1. OH-terminated SiO2(101) (α-cristobalite, single silanols, 4.9 OH nm⁻²), etch step (*NH)SiF(CH3)2 + HF(g) → *NH2 + SiF2(CH3)2(g) (HF breaking the last Si-N back bond), lateral cell size: 1.63 nm²: RPBE//r²SCAN+rVV10 (remark: r2SCAN+rVV10 missed its lab check on barriers) activation barrier (from the adsorbed state) 0.64 eV, transition-state energy (relative to the separated reactants) 0.52 eV, reverse barrier (from the adsorbed products) 1.36 eV